Simulation summary

Task: estimate the r²SCAN+SOC result for VMo5Ge2 (space group P-4m2).
Answer: E_f -0.23 eV/atom

Task: estimate the WC result for Sc₄Ga₃Si₅ (space group Cm, No. 8) (remark: doubtful: it includes the strain energy of another functional's geometry).
Answer: E_f -0.52 eV/atom

Q: What does GGA-PBEsol give for Sc₂SbSe (space group P4/mmm, No. 123)?
A: The E_f is -1.31 eV/atom.

Task: estimate the PET-MAD-S 1.6 (machine-learned potential) result for K2Li4LaAcAs4 (space group C2/m).
Answer: E_f -1.07 eV/atom